Calculated properties

pristine Pt(111) against a methylated amorphous SiO₂ model of SiOCH bearing 2.8 Si-CH₃ and 1.4 OH groups per nm², initial uptake of tricarbonyl(trimethylenemethane)ruthenium after the inhibitor bis(dimethylamino)dimethylsilane (100 Pa; a layer with a one-molecule gap in each cell wherever it stays, which leaves SiOCH with none), under 10 Pa of precursor by transition-state theory on r2SCAN+rVV10 (no better than guessing on published processes) (remark: this method missed its lab check on sticking probabilities; first steps on ideal surfaces, not a film's selectivity; one patch of a glass that a learned potential made; the limits are for a further step that takes 1 s or no time; the slab may have a lower form; this approach missed its lab check on selectivity; uptake on Pt(111) may be too high; uptake on SiOCH may be too low) => log10 uptake-rate ratio, Pt(111) over SiOCH, at 250 °C (lower bound) 9.7, log10 uptake-rate ratio, Pt(111) over SiOCH, at 350 °C (lower bound) 8.9, upper bound for the uptake rate on Pt(111) relative to that on SiOCH, as log10, at 250 °C 11.1, upper bound for the uptake rate on Pt(111) relative to that on SiOCH, as log10, at 350 °C 12.2